{"formula": "hexagonal FeZn₂Al₃Ga₃", "sg": "P-62m", "xc": "PET-OMat-S (machine-learned potential)", "polycrystalline shear modulus in the Voigt-Reuss-Hill approximation [GPa]": 15.33, "E_Hill [GPa]": 43.05, "elastic stiffness c11 [GPa]": 132.4, "elastic stiffness c12 [GPa]": 61.92, "elastic stiffness c13 [GPa]": 53.99, "elastic stiffness c33 [GPa]": 85.92}